DFT results

| Formula | Space group | Case | Functional | Remark | Result |
|---|---|---|---|---|---|
| InGaZnO4 | P2/m | Zn on Ga's site next to a vacancy of Ga, an ordered alloy | HSE06 | the host may rearrange around Zn_Ga–v_Ga(0); the host may rearrange around v_Ga(0); v_Ga can rearrange into a lower defect | binding energy (positive if they attract) (Fermi level at mid-gap) 0.28 eV; binding energy (positive if they attract) (between neutral defects) 1.16 eV |
| monoclinic C₉H₇NO₄Zn | No. 15 | chlorine incorporated on the oxygen sublattice, on the 8f position with (x, y, z) = (0.06, 0.1, 0.57) | r2SCAN+rVV10 with HSE06 band edges | further charges may be stable | zero phonon line (hole capture at charge 0) 2.83 eV; relaxation energy (hole capture at charge 0) 0.57 eV; mean phonon energy (hole capture at charge 0) 116 meV; classical barrier to nonradiative capture (hole capture at charge 0) 2.23 eV; emission peak if radiative (hole capture at charge 0) 2.26 eV; emission width at 300 K (hole capture at charge 0) 0.61 eV |